First-principles data

When TiCrNi3Si (R3m) is calculated with r2SCAN meta-GGA, the V/N is 12.1 Å3/atom.